Simulation summary

| compound | space group | system | method | remark | E − E_bulk per atom at 0 K [eV atom⁻¹] | energy relative to bulk, normalised to the nominal surface area (T = 0 K) [J/m^2] |
|---|---|---|---|---|---|---|
| Ta | Im-3m | free-standing 2.96 nm thick (111) film, 31 atomic layers | PBEsol on rescaled r2SCAN geometries | not checked against measurements | 0.225 | 3.00 |